Simulation summary

Formula  Symmetry  Case  Method  Remark  Energy of substitution [eV]
InAl5As6  C2, monoclinic  substitutional Ga impurity at the In site (Ga_In), 1/4 substitution  HSE  doubtful: it includes the strain energy of another functional's geometry  -0.2
ordered Hf0.875Ti0.125C  C2/m, monoclinic  substitutional Sc impurity at the Hf site (Sc_Hf) (site 4 of 4), 1/14 substitution  r²SCAN  doubtful  1.1
tetragonal zircon BiVO4  I41/amd  Zr substituting for Bi, 1 in 6  HSE  doubtful: it includes the strain energy of another functional's geometry  -4.9
Ca2RuZn3  R-3m, rhombohedral  substitutional La impurity at the Ca site (La_Ca), 1/8 substitution  SevenNet-0 (machine-learned potential)  -  -0.4